At the r2SCAN+rVV10 level, the (0 1 0) surface of Hg2PoTe [Cmmm, No. 65] shows an E_vac − EF of 4.93 eV. At the r²SCAN level, the (0 0 1) surface of BaAcTiS4 [P4/nmm, No. 129] shows an E_vac − EF of 2.87 eV. According to r²SCAN, the (11-20) surface of Mg2V2Rh5Al [R-3m, No. 166] has an E_vac − EF of 4.34 eV. At the r²SCAN level, the (0 1 2) surface of Sm2CrNiSi4 [Pmmn, No. 59] shows an E_vac − EF of 2.95 eV. According to r²SCAN, the (0 0 1) surface of Sc2SbSe [Pmmn, No. 59] has an E_vac − EF of 3.65 eV. According to r²SCAN, the (3 1 1) surface of Pd3Se4 [Fd-3m, No. 227] has an E_vac − EF of 5.44 eV. According to r²SCAN, the (01-13) surface of SrTh2H6 [P-3m1, No. 164] has an E_vac − EF of 2.59 eV. At the r²SCAN level, the (10-10) surface of NbMn2AlC2 [P63/mmc, No. 194] shows an E_vac − EF of 4.22 eV.